| Compound | System | Functional | Remark | Result |
|---|---|---|---|---|
| clean GaN(10-10) | C atom (bonded to F and 2 C, and to Ga of the surface; one of 2 alike) of intact adsorbed hexafluorobutadiene, adsorbed at an areal density of 1.01/nm² | r²SCAN ΔSCF on r²SCAN+rVV10 geometries | its lab check passed, but had no case like this | BE(C 1s) relative to E_vac of the surface prior to adsorption (single-line experimental calibration) 290.92 eV |
| bare Al(111) | C atom (bonded to H, O and 2 C) of intact adsorbed AlMe2(OiPr), coverage 0.91 per nm² | PBEsol ΔSCF on r²SCAN+rVV10 geometries | its lab check passed, but had no case like this | BE(C 1s) relative to the Fermi edge with single-line experimental calibration 286.72 eV |
| α-cristobalite SiO2(101) with 4.9 single silanols per nm² | C atom (in C4H12NO3Si; bonded to 3 H and C; C-C 1.51 Å) of the adsorbed product of the step O-SiH2(NEt2)* + O3 → O-SiH2(NEtCHMe-OOOH)* (earlier: SiH2(NEt2)2 binds at O-H and loses NEt2 as HNEt2), coverage 0.61 per nm² | HSE06 ΔSCF on r²SCAN+rVV10 geometries | its lab check passed, but had no case like this; the product may have lower forms | BE(C 1s) relative to E_vac of the surface prior to adsorption (single-line experimental calibration) 290.86 eV |
| clean diamond C(100)(2×1), symmetric-dimer reconstruction | surface C atom (bonded to H and 3 C; 0.1 Å above the adsorbate-free surface's top heavy atom) beside reacted EtSH (split into C2H5S (on C) and H (on C)), adsorbed at an areal density of 0.99/nm² | r²SCAN ΔSCF on r²SCAN+rVV10 geometries | its lab check passed, but had no case like this; other products may be lower | BE(C 1s) relative to E_vac of the surface prior to adsorption (single-line experimental calibration) 290.45 eV; ΔEB(C 1s) relative to the substrate line -0.50 eV; initial-state component of the C 1s binding energy shift with respect to the substrate line -0.60 eV; ΔBE_final(C 1s) vs. substrate peak 0.10 eV |
| (-111)-oriented monoclinic ZrO2 after surface hydroxylation (4.5 × 10¹⁴ OH/cm² in bridging sites) | C atom (bonded to 3 H and N; one of 2 alike) of intact adsorbed HNMe2, adsorbed at an areal density of 0.75/nm² | r²SCAN ΔSCF on r²SCAN+rVV10 geometries | its lab check passed, but had no case like this | BE(C 1s) relative to E_vac of the surface prior to adsorption (single-line experimental calibration) 290.64 eV |
| bare Mo(110) surface | C atom (in C10H9Ni; bonded to H and 2 C, and to 3 Mo of the surface) of reacted NiCp2 (split into C10H9Ni (on Mo) and H (on Mo)), adsorbed at an areal density of 0.89/nm² | RPBE ΔSCF on r²SCAN+rVV10 geometries | its lab check passed, but had no case like this; other products may be lower | BE(C 1s) relative to the Fermi edge with single-line experimental calibration 284.51 eV |
| (2×2)-O_fcc/Ir(111) at θ_O = 0.25 | C atom (in C4H11NSi; bonded to 3 H and C; one of 2 alike) of reacted SiH3(NEt2) (split into C4H11NSi (on Ir and O), OH (with O from the slab, with no bond to the surface) and H (on Ir)), adsorbed at an areal density of 0.98/nm² | PBEsol ΔSCF on r²SCAN+rVV10 geometries | its lab check passed, but had no case like this; other products may be lower; the hole is probably overscreened in this small cell | BE(C 1s) relative to the Fermi edge with single-line experimental calibration 284.63 eV |
| H-terminated Si(110) (one H per top-layer Si atom) | C atom (in C5H3F6O2; bonded to 3 F and C; one of 2 alike) of reacted hexafluoroacetylacetone (enol) (turned into C5H3F6O2 (with H from the slab, on Si)), adsorbed at an areal density of 0.80/nm² | HSE06 ΔSCF on r²SCAN+rVV10 geometries | its lab check passed, but had no case like this; other products may be lower | BE(C 1s) relative to E_vac of the surface prior to adsorption (single-line experimental calibration) 297.21 eV |
| clean p(2×2)-reconstructed Si0.5Ge0.5(100) surface with asymmetric dimers | C atom (bonded to O and 2 C, and to Ge of the surface) of intact adsorbed acetylacetone (enol), adsorbed at an areal density of 0.82/nm² | HSE06 ΔSCF on r²SCAN+rVV10 geometries | one random arrangement of the alloy | BE(C 1s) relative to E_vac of the surface prior to adsorption (single-line experimental calibration) 290.52 eV |
| Ru(0001) with one fcc-bound H atom per top-layer Ru atom | C atom (in a molecule with no bond to the surface; bonded to 3 H and Si; one of 2 alike) of intact adsorbed SiMe2(NMe2)2, adsorbed at an areal density of 0.99/nm² | PBEsol ΔSCF on r²SCAN+rVV10 geometries | its lab check passed, but had no case like this; at best metastable, as a reacted form is lower; the hole is probably overscreened in this small cell; a charge-transfer final state, so the main line may lie higher | BE(C 1s) relative to the Fermi edge with single-line experimental calibration 284.65 eV |
| bare Cu(111) | C atom (bonded to H and C, and to 3 Cu of the surface; one of 2 alike) of intact adsorbed C2H2, coverage 1.14 per nm² | r²SCAN ΔSCF on r²SCAN+rVV10 geometries | - | BE(C 1s) relative to the Fermi edge with single-line experimental calibration 283.55 eV |
| HfO2 (amorphous, bare surface) | C atom (in C5H7O2; bonded to O and 2 C; one of 2 alike) of reacted acetylacetone (enol) (split into C5H7O2 (on Hf) and H (on O)), adsorbed at an areal density of 0.84/nm² | r²SCAN ΔSCF on r²SCAN+rVV10 geometries | its lab check passed, but had no case like this; one small patch, and a learned potential made the glass; other products may be lower; less sure, as electrons probably drifted into a level that the hole pulls down | BE(C 1s) relative to E_vac of the surface prior to adsorption (single-line experimental calibration) 293.02 eV |
| bare W(110) surface | C atom (bonded to H and 2 C, and to 2 W of the surface) of intact adsorbed ZrCp(NMe2)3, adsorbed at an areal density of 0.88/nm² | RPBE ΔSCF on r²SCAN+rVV10 geometries | its lab check passed, but had no case like this; partly dissociated, with a bond stretched by over 18% | BE(C 1s) relative to the Fermi edge with single-line experimental calibration 284.64 eV |
| bare TiN(100) | C atom (bonded to F, and to N and 2 Ti of the surface) of intact adsorbed CF, coverage 0.86 per nm² | r²SCAN ΔSCF on r²SCAN+rVV10 geometries | its lab check passed, but had no case like this; at best metastable, as a reacted form is lower | BE(C 1s) relative to the Fermi edge with single-line experimental calibration 284.97 eV |
| amorphous Al2O3 with a surface OH density of 7.2 nm⁻² | C atom (in a molecule with no bond to the surface; bonded to H, 2 C and Ru; one of 10 alike) of intact adsorbed RuCp2, adsorbed at an areal density of 0.90/nm² | HSE06 ΔSCF on r²SCAN+rVV10 geometries | its lab check passed, but had no case like this; one small patch, and a learned potential made the glass; the surface is metastable, as it has a lower form | BE(C 1s) relative to E_vac of the surface prior to adsorption (single-line experimental calibration) 289.49 eV |
| clean AlN(10-10) | C atom (bonded to 3 H and Si; one of 6 alike) of intact adsorbed SiMe3(NHSiMe3), adsorbed at an areal density of 0.59/nm² | HSE06 ΔSCF on r²SCAN+rVV10 geometries | its lab check passed, but had no case like this; at best metastable, as a reacted form is lower | BE(C 1s) relative to E_vac of the surface prior to adsorption (single-line experimental calibration) 290.15 eV |
| bare Pd(111) | C atom (in C5H5Mg; bonded to H, 2 C and Mg; one of 5 alike) of reacted MgCp2 (split into C5H5Mg (on Pd) and C5H5 (on Pd)), coverage 0.95 per nm² | r²SCAN ΔSCF on r²SCAN+rVV10 geometries | its lab check passed, but had no case like this; other products may be lower; a charge-transfer final state, so the main line may lie higher | BE(C 1s) relative to the Fermi edge with single-line experimental calibration 284.04 eV |
| bixbyite-phase In2O3 (111) surface after fluorination (3.4 × 10¹⁴ bridging F atoms/cm²) | C atom (in C5HF6O2; bonded to 3 F and C; one of 2 alike) of reacted hexafluoroacetylacetone (enol) (split into C5HF6O2 (on In) and H (on O)), adsorbed at an areal density of 0.56/nm² | r²SCAN ΔSCF on r²SCAN+rVV10 geometries | its lab check passed, but had no case like this; other products may be lower | BE(C 1s) relative to E_vac of the surface prior to adsorption (single-line experimental calibration) 297.87 eV |
| β-Si3N4(0001) slab terminated by 6.0 OH and 6.0 NH per square nanometer of surface | C atom (bonded to 2 H, C and Ga; one of 3 alike) of intact adsorbed GaEt3, adsorbed at an areal density of 0.67/nm² | HSE06 ΔSCF on r²SCAN+rVV10 geometries | its lab check passed, but had no case like this; the surface is metastable, as it has a lower form | BE(C 1s) relative to E_vac of the surface prior to adsorption (single-line experimental calibration) 288.63 eV |
| hydroxyl-terminated hexagonal La2O3(0001) with a surface OH density of 10.0 nm⁻² | C atom (in C2H5Al; bonded to 3 H and C) of the adsorbed product of the step O-H* + O-AlEt2* → (O)2AlEt* + C2H6 (earlier: AlEt3 monomer binds at O-H and loses Et as C2H6), adsorbed at an areal density of 0.83/nm² | r²SCAN ΔSCF on r²SCAN+rVV10 geometries | its lab check passed, but had no case like this; one of several forms of this termination; the surface is metastable, as it has a lower form; the product may have lower forms; a little less sure, as it converged slowly | BE(C 1s) relative to E_vac of the surface prior to adsorption (single-line experimental calibration) 288.61 eV |
| hydroxylated wurtzite ZnO(0001), with 5.6 bridging OH per nm² | C atom (in C5H13InNO; bonded to 2 H, N and C) of the adsorbed product of the step O-InMe(dmp)* + H2O → O-In(OH)(dmp)* + CH4 (earlier: InMe2(dmp) binds at O-H and loses Me as CH4; dmp = 3-dimethylaminopropyl), coverage 0.92 per nm² | r²SCAN ΔSCF on r²SCAN+rVV10 geometries | its lab check passed, but had no case like this; the slab has an unscreened polarization field; the slab's own field lowers the top's lines by roughly 0.2 eV against the substrate's; the product may have lower forms | BE(C 1s) relative to E_vac of the surface prior to adsorption (single-line experimental calibration) 289.52 eV |
| Ge(100)-(2×1), with one H on each dimer atom | C atom (in C6H18N3Ti; bonded to 3 H and N; one of 6 alike) of the adsorbed product of the step Ge-H* + Ti(NMe2)4 → Ge-Ti(NMe2)3* + HNMe2, coverage 0.78 per nm² | HSE06 ΔSCF on r²SCAN+rVV10 geometries | its lab check passed, but had no case like this; the product may have lower forms | BE(C 1s) relative to E_vac of the surface prior to adsorption (single-line experimental calibration) 290.87 eV |
| clean NiSi(010) surface (indexed in Pnma with b as the shortest axis) | C atom (in C8H24N4Ta; bonded to 3 H and N; one of 8 alike) of reacted Ta(NMe2)5 (split into C8H24N4Ta (on Ni and Si) and C2H6N (on Ni and Si)), adsorbed at an areal density of 0.44/nm² | PBEsol ΔSCF on r²SCAN+rVV10 geometries | its lab check passed, but had no case like this; the thin slab distorts; the surface is metastable, as it has a lower form; other products may be lower; a charge-transfer final state, so the main line may lie higher | BE(C 1s) relative to the Fermi edge with single-line experimental calibration 286.33 eV |
| clean Cu2O(111) | C atom (in C11H19O2; bonded to 4 C; one of 2 alike) of reacted 2,2,6,6-tetramethyl-3,5-heptanedione (enol) (split into C11H19O2 (on Cu) and H (on O)), adsorbed at an areal density of 0.81/nm² | HSE06 ΔSCF on r²SCAN+rVV10 geometries | its lab check passed, but had no case like this; another termination may be more stable; the surface is metastable, as it has a lower form; includes a rearrangement of the slab; other products may be lower | BE(C 1s) relative to E_vac of the surface prior to adsorption (single-line experimental calibration) 290.74 eV |
| bare Rh(111) | C atom (bonded to 3 H and Si; one of 2 alike) of intact adsorbed SiMe2Cl2, coverage 1.01 per nm² | r²SCAN ΔSCF on r²SCAN+rVV10 geometries | its lab check passed, but had no case like this; at best metastable, as a reacted form is lower; the hole is probably overscreened in this small cell | BE(C 1s) relative to the Fermi edge with single-line experimental calibration 284.61 eV |
| bare Ta(110) surface | C atom (bonded to H and 2 C, and to 2 Ta of the surface) of intact adsorbed acetylacetone (enol), adsorbed at an areal density of 0.81/nm² | r²SCAN ΔSCF on r²SCAN+rVV10 geometries | its lab check passed, but had no case like this | BE(C 1s) relative to the Fermi edge with single-line experimental calibration 284.22 eV |
| CoSi2(111) without adsorbates, its outer trilayer consisting of one Co plane between two Si planes | C atom (bonded to H and 2 C; one of 4 alike) of intact adsorbed HfCp(NMe2)3, adsorbed at an areal density of 0.91/nm² | r²SCAN ΔSCF on r²SCAN+rVV10 geometries | its lab check passed, but had no case like this; partly dissociated, with a bond stretched by over 18%; the hole is probably overscreened in this small cell; a charge-transfer final state, so the main line may lie higher | BE(C 1s) relative to the Fermi edge with single-line experimental calibration 284.01 eV |
| clean In0.5Ga0.5As(110) | C atom (bonded to H and 2 C) of intact adsorbed acetylacetone (enol), adsorbed at an areal density of 0.69/nm² | r²SCAN ΔSCF on r²SCAN+rVV10 geometries | its lab check passed, but had no case like this; the alloy is an ordered stand-in; less sure, as electrons probably drifted into a level that the hole pulls down | BE(C 1s) relative to E_vac of the surface prior to adsorption (single-line experimental calibration) 289.93 eV |
| bare Ti(0001) | C atom (in C2H5S; bonded to 3 H and C) of reacted EtSH (split into C2H5S (on Ti) and H (on Ti)), coverage 0.84 per nm² | RPBE ΔSCF on r²SCAN+rVV10 geometries | its lab check passed, but had no case like this; other products may be lower | BE(C 1s) relative to the Fermi edge with single-line experimental calibration 285.31 eV |